Calculated properties

When Fe5PtNi6 (Immm) is calculated with SevenNet-l3i5 (machine-learned potential), the energy of formation is -0.11 eV/atom.
We ran MACE-MPA-0 (machine-learned potential) on Rb₂CuVCl₆ (P3̄m1) and found that its energy of formation is -1.51 eV/atom.
We ran rMS-RPBEl on Ni3CuAl6 (P3m1) (remark: doubtful: it includes the strain energy of another functional's geometry) and found that its energy of formation is -0.54 eV/atom.
When Li₂YScTe₄ (P2/m) is calculated with DFT (PBEsol), the energy of formation is -1.24 eV/atom.